Ti3SSe3Te2 (P3m1) by HSE06+D3(BJ) -> mean atomic volume 21.2 Å^3/atom
PbSi$_2$CGe$_2$ (Cm, monoclinic) by PBEsol (remark: doubtful: it relaxed to a cell whose proportions differ from the given one's by over 8%) -> mean atomic volume 20.2 Å^3/atom